Crystal & Space group & Case & Functional & Remark & Result \\
\hline
amorphous multicomponent oxide with In, Ga and Zn cations in a mole ratio of 2:2:1 & - & O atom (of a hydroxyl; neighbours Ga at 1.97 Å (which has 5 O), Zn at 2.08 Å (4 O), In at 2.32 Å (3 O); H at 0.987 Å; 0.99 Å from the defect) at interstitial H (charge -1; as a hydroxyl; nearest metals Ga at 2.4 Å, Zn at 2.4 Å, Ga at 2.6 Å, In at 2.8 Å and Zn at 2.9 Å) & HSE06 on r²SCAN geometries & such values missed their lab check; a learned potential made the glass; it may ionize in a larger cell; metals trap two of the electrons, and in HSE06 such forms are almost never as stable as charge +1 & ¹⁷O QCC (C_Q) -5.18 MHz; EFG tensor asymmetry 0.88 \\
AlN & - & vacancy on the Al sublattice complexed with a H interstitial (V$_{\mathrm{Al}}$–H$_{\mathrm{i}}$), charge state +1, total spin 3/2, point group approx. Cs & DD-PBE0 on HSE06 geometries & a state with opposed spins is lower; the ground state is unsure & N↑ − N↓ summed over all Al atoms 0.03 electrons; N↑ − N↓ summed over all H atoms 0.05 electrons; N↑ − N↓ summed over all N atoms 2.92 electrons \\
reaction Si2* → 2 Si* on Si-terminated MnP-type RhSi(011) (axes b < a < c) & - & - & optB88-vdW//rev-vdW-DF2 & the same calculation in rev-vdW-DF2 missed its lab check & intrinsic activation energy of the surface step, from the adsorbed reactant 0.10 eV \\
Mo & Im-3m & complex of substitutional Al_Mo with off-centre F_Mo, cell with 108 lattice sites, actual separation 2.45 Å, nominal site separation 2.73 Å, 1 bridging host atom, F 4-fold coordinated to Mo & r2SCAN & - & minimum F-Mo distance 2.18 Å; offset Δr(F) from the lattice site 1.07 Å \\
the reaction Al(CH3)3Cl* + NiCl* → Al(CH3)2Cl* + Ni(CH3)Cl* on Al/Ni-terminated NiAl(110) & - & - & RPBE//rev-vdW-DF2 & this method puts whole depositions too far uphill & energy change of the surface reaction, each species adsorbed on its own -0.67 eV \\
reaction TiCpCl3* + SiI3* → TiCpCl2* + SiClI3* on Si-terminated TiSi(210) (axes b < c < a) & - & - & RPBE//rev-vdW-DF2 & an adsorbate has partly split; a lower path, on which other bonds change too, may exist; a much lower path may exist; further bonds break past the saddle & reaction barrier referenced to the separately adsorbed reactants 1.08 eV \\
hydroxylated monoclinic HfO2(-111), with 2.3 terminal OH and 2.3 bridging OH per nm² & - & surface O atom (bonded to Hf, and to Si of the adsorbate; accepting an H bond from O; level with the adsorbate-free surface's top heavy atom) beside the adsorbed product of the step O-H* + Si2Cl6 → O-Si(SiCl3)Cl2* + HCl (SiCl3 = trichlorosilyl), coverage 0.76 per nm² & HSE06 ΔSCF on r²SCAN+rVV10 geometries & its lab check passed, but had no case like this; the product may have lower forms & E$_{B}$(O 1s) (adsorbate-free surface E$_{vac}$ = 0, calibrated to one experimental line) 535.20 eV; E$_{B}$(O 1s) − E$_{B}$(substrate O 1s) 0.01 eV \\
six-coordinate site of α-AlF$_{3}$(01-12) & - & ligand transfer F* + BCl3 → Cl* + BFCl2, which hands Cl to a top Al atom (originally bonded to 6 F; already with 1 Cl in place of as many F), lateral cell area of 1.92 nm² & r²SCAN+rVV10 & not checked against measurements & E$_{ads}$ before reaction (negative = bound) -1.05 eV \\
an adlayer of CH3C on Al-terminated Al3Ti(110) & - & 1.4 nm² cell & r²SCAN+rVV10//rev-vdW-DF2 & not checked against measurements & average formation energy per adsorbate at a coverage of 0.7 nm⁻², relative to gas-phase CH$_{4}$ and H$_{2}$ 2.18 eV; average formation energy per adsorbate at a coverage of 2.9 nm⁻², relative to gas-phase CH$_{4}$ and H$_{2}$ 2.22 eV; average formation energy per adsorbate at a coverage of 4.3 nm⁻², relative to gas-phase CH$_{4}$ and H$_{2}$ 2.26 eV; average formation energy per adsorbate at a coverage of 5.0 nm⁻², relative to gas-phase CH$_{4}$ and H$_{2}$ 2.32 eV \\
InGaZnO$_{4}$ (amorphous) & - & O atom (bonded to 2 In and 2 Zn at 1.97 to 2.17 Å), pristine, quenched model 4 & r²SCAN with semicore states & such values missed their lab check; a learned potential made the glass & ¹⁷O QCC (C_Q) 3.32 MHz \\
clean GaN(10-10) surface & - & surface Ga atom (bonded to 3 N, and to Cl of the adsorbate; level with the adsorbate-free surface's top heavy atom) beside reacted SiH2Cl2 (split into ClH2Si (on Ga and N) and Cl (on Ga)), θ = 1.01 nm⁻² & r²SCAN+rVV10 & other products may be lower & minimum Ga–N bond length 1.91 Å; maximum Ga–N bond length 2.00 Å; length of the Ga-Cl bond to the adsorbed species 2.20 Å \\
AlCpCl2 adsorbed on Al/Ir-terminated IrAl(110) & - & - & rev-vdW-DF2 & - & adsorption zero-point energy difference, adsorbed minus free state -0.01 eV; adsorbate net charge from Bader charge analysis -0.28 e; work-function difference between the surface with and without the adsorbate, one adsorbate per 1.02 nm² -0.14 eV; maximum harmonic vibrational wavenumber of the adsorbate 3073 1/cm \\
rearranged form of bare C54-TiSi2(001), after adsorbing 5.1 H per nm² & - & lateral cell area of 1.57 nm² & r²SCAN+rVV10 & - & average Bader charge, before surface modification, on surface Si atoms that receive 1 added H -0.59 e; mean Bader charge of surface Si bonded to 1 added H, after modification 0.01 e; mean length of the intact back bonds to Si, Ti before the modification (surface Si bonded to 1 H of the added atoms) 2.521 Å; mean length of the intact back bonds to Si, Ti after the modification (surface Si bonded to 1 H of the added atoms) 2.569 Å \\
α-cristobalite SiO$_{2}$(101) with a single-silanol density of 4.9 nm⁻² & - & band of the Si-O stretch of O bonded to Hf and Si (mixed with the Hf-O stretch of O bonded to Hf and Si; one mode per cell) at the reacting site after the step O-H* + HfCl4 → O-HfCl3* + HCl, lateral cell size 1.6 nm² & rev-vdW-DF2 & such values missed their lab check in r2SCAN+rVV10; the product may have lower forms & harmonic frequency 998 1/cm \\
180° domain wall on (010) in ferroelectric orthorhombic Pca2_1 Hf$_{0.5}$Zr$_{0.5}$O$_{2}$ with Mg substituted for Hf at the wall & - & Pbca-like DW, reversed tetragonal mode, in-register polar layers, c-layered cations, q = -2, defect at nonpolar parent position (0, 0, 0), A$_{DW}$ = 53 Å² per defect & LDA on r²SCAN+rVV10 geometries & not checked against measurements; uncorrected for its images' field, which can attract the wall & E$_{b}$ to the domain wall (positive if attractive) 0.035 eV; energy difference between the two domains (absolute value) 0.001 eV \\
the aqueous oxidation of the Ge-Si bond of Ge(OH)2F-SiH3 (a cluster model of SiGe) by peracetic acid & - & 3 further explicit waters, etchant at 1 mol/L, multistep oxidation & ωB97M-V/C-PCM//B3LYP-D4 & this method missed its lab check; the change with temperature is unreliable; a lower path may exist; ωB97M-V's barriers for Ge and SiGe are far above those from measured etch rates & per-bond log10 TST rate (rate in s⁻¹) for 1 M etchant at T = 80 °C -0.3 \\